| compound | space group | system | theory | average DOS within approximately ±0.4 eV of the Fermi level [states/eV per atom] |
|---|---|---|---|---|
| AuAg7 | Pmm2 | - | DFT-PBEsol | 0.284 |
| ZrNb3C4 | R-3m | neutral Nb vacancy (site 2 of 2), 32-atom cell | DFT-r2SCAN | 0.271 |
| Co2HfSi2 | I4/mmm | - | rSCAN | 0.466 |
| Ge2SiC | P-4m2 | neutral germanium antisite on the silicon site (Ge_Si), supercell size: 32 atoms | DFT-PBEsol | 0.099 |